Simulation summary

| compound | functional | remark | segregation energy relative to the same defect in bulk WSi2 (negative = favourable) [eV] |
|---|---|---|---|
| diffusion of the pair of substitutional Ag and a vacancy on Si sites along the (112)[1-10] symmetric tilt grain boundary in C11b WSi2 | GGA-PBEsol | not checked against measurements | -2.56 |